## the reaction HI* → H* + I* on Mo(110) precovered with 4.5 N(CH3)2 per nm², 1.12 nm² cell
r2SCAN+rVV10//rev-vdW-DF2 results
remark: not checked against measurements; the layer rearranges into a higher form than its reference, and a lower one may exist
ΔE of reaction with adsorbates at infinite separation: -2.64 eV

## InGaZnO4 (space group P2/m), Al on Ga's site next to interstitial O, Ga and Zn ordered in rows, charge -2, C1 symmetry, local vibrational mode: the 2nd highest of 3 found about its light atoms
PBEsol at r2SCAN's lattice results
remark: its lab check passed, but had no case like this; the structure may be metastable in r2SCAN; may lie within the host's longitudinal optical band
vibrational frequency in the harmonic approximation: 689 1/cm

## amorphous In-Ga-Zn oxide (In:Ga:Zn = 1:2:1), O atom (bonded to 1 In, 2 Ga and 1 Zn; to 1 In, 1 Ga and 1 Zn without the defect; 3.33 Å from the defect) at interstitial H (charge -1; as a hydroxyl; nearest metals Ga at 2.3 Å, Ga at 2.3 Å, Zn at 2.8 Å, Zn at 3.0 Å and In at 3.0 Å)
HSE06 on r2SCAN geometries results
remark: such values missed their lab check; a learned potential made the glass; metals trap two of the electrons, and in HSE06 such forms are almost never as stable as charge +1; includes a lasting rearrangement of the glass
NQCC C_Q for ¹⁷O: 1.57 MHz

## restructured bare β-Si3N4(0001) surface, one impact of a neutral 5 eV O atom, incident along the normal, on a line that passes 1.78 Å from N 0.8 Å below the top and 0.46 Å from Si 1.9 Å below the top, slab at 0 K
r2SCAN molecular dynamics results
remark: not checked against measurements; one trajectory, not a mean
number of the slab's bonds left broken between the atoms that remain, after relaxing: 1
post-relaxation number of new bonds between the remaining slab atoms: 0.00

## α-niobium dioxide, Na(i) center
DD-RSH-CAM results
remark: a lower state may be missing; this method missed its lab check
transition level ε(+/0) measured from the VBM: 1.19 eV
transition level ε(+/0) measured down from the CBM: 0.34 eV

## tetragonal STO (space group I4/mcm), Re(Ti) center, net spin 2 μB at charge +1 and 3 μB at charge 0
DD-r2SCAN + one-dimensional multiphonon theory with HSE06 coupling results
remark: the carrier changes its orbital on the way; depends on the cell's size; may include a distortion of the host itself; such values missed their lab check badly, and real capture can be far faster
electron capture cross section by direct multiphonon emission at 300 K for the defect in charge state +1: 1.2e-14 cm²

## one additional S atom incorporated in an amorphous Ta36Si14N50 matrix, in one cell, at the most stable site, with nearby atoms Ta 2.43, Ta 2.48, Ta 2.50, Ta 2.64 Å away
r²SCAN results
remark: a most stable site has a host atom moved to another place, and a lower one may have been missed; a learned potential made the glass
S vib. freq. (lowest of 3, fixed host): 265 1/cm
S vibrational frequency (host atoms fixed, middle of three modes): 329 1/cm
frequency of the highest of three localized S vibrations with the host held fixed: 377 1/cm

## F + GeH4 → HF + GeH3 (abstraction, gas phase)
PBE0-D3(BJ)//ωB97X-D3(BJ) results
enthalpy change from reactants to products at 298 K: -204.2 kJ mol⁻¹